First-principles data

[r²SCAN] Al9Pd2La (I41/amd): Drude plasma frequency = 3.68 eV, RMS Fermi velocity = 5.03 ×10⁵ m/s, ρ·λ = 20.0 ×10⁻¹⁶ Ω m², ωp,min = 3.10 eV, maximum plasma frequency = 4.62 eV, ρ0λ along the best axis = 14.4 ×10⁻¹⁶ Ω m²
[r²SCAN] AgPtMgSc (F-43m): Drude plasma frequency = 6.09 eV, RMS Fermi velocity = 6.82 ×10⁵ m/s, ρ·λ = 9.38 ×10⁻¹⁶ Ω m²
[r²SCAN] In5HfSc6 (Immm): Drude plasma frequency = 1.95 eV, RMS Fermi velocity = 2.19 ×10⁵ m/s, ρ·λ = 31.0 ×10⁻¹⁶ Ω m², ωp,min = 1.72 eV, maximum plasma frequency = 2.27 eV, ρ0λ along the best axis = 24.2 ×10⁻¹⁶ Ω m²
[r²SCAN] Ga2In2Ag (P4/mbm): Drude plasma frequency = 7.48 eV, RMS Fermi velocity = 10.8 ×10⁵ m/s, ρ·λ = 10.2 ×10⁻¹⁶ Ω m², ωp,min = 7.00 eV, maximum plasma frequency = 8.36 eV, ρ0λ along the best axis = 8.30 ×10⁻¹⁶ Ω m²
[r²SCAN] Sn4AuRh3Ca2 (P-4m2): Drude plasma frequency = 4.36 eV, RMS Fermi velocity = 5.13 ×10⁵ m/s, ρ·λ = 13.8 ×10⁻¹⁶ Ω m², ωp,min = 3.28 eV, maximum plasma frequency = 4.81 eV, ρ0λ along the best axis = 11.3 ×10⁻¹⁶ Ω m²
[r²SCAN] AlZn5Ca6 (Cmmm): Drude plasma frequency = 4.72 eV, RMS Fermi velocity = 5.95 ×10⁵ m/s, ρ·λ = 14.3 ×10⁻¹⁶ Ω m², ωp,min = 4.44 eV, maximum plasma frequency = 5.15 eV, ρ0λ along the best axis = 12.3 ×10⁻¹⁶ Ω m²
[r²SCAN] In3MgCa4 (R-3m): Drude plasma frequency = 4.29 eV, RMS Fermi velocity = 6.53 ×10⁵ m/s, ρ·λ = 18.7 ×10⁻¹⁶ Ω m², ωp,min = 4.29 eV, maximum plasma frequency = 4.30 eV, ρ0λ along the best axis = 18.4 ×10⁻¹⁶ Ω m²
[r²SCAN] Ga2La4Si5 (P2/m): Drude plasma frequency = 2.66 eV, RMS Fermi velocity = 4.40 ×10⁵ m/s, ρ·λ = 32.7 ×10⁻¹⁶ Ω m², ωp,min = 2.39 eV, maximum plasma frequency = 3.07 eV, ρ0λ along the best axis = 26.7 ×10⁻¹⁶ Ω m²